First-principles data

Formula	System	Functional	Result
α-cristobalite SiO2(101) slab bearing 4.9 single silanols (≡Si-OH) per square nanometer of surface	band of the antisymmetric Mo-Cl stretch of Cl bonded to Mo (the higher in wavenumber of 2 such; one mode per cell) at the reacting site before the step O-MoCl4* + H2O + H2O → O-MoCl3(OH)* + HCl + H2O (earlier: MoCl5 binds at O-H and loses Cl as HCl), cell covering 1.6 square nanometres	r2SCAN+rVV10	bond length averaged over the stretching bonds 2.246 Å; Cartesian spring constant between the bonded atoms along the internuclear axis 14.7 eV/Å²
Si(001)-(2×1) surface covered with adsorbed hydrogen	band of the Si-H stretch of SiH2 bonded to two Si (the higher in wavenumber of 2 such; one mode per cell) at the reacting site before the step H* + H* → H2(g) (with one atom from each of two neighbouring top atoms that aren't dimerised (SiH-H and GeH-H); each site atom also has an outer H), cell covering 2.4 square nanometres	rev-vdW-DF2	bond length averaged over the stretching bonds 1.498 Å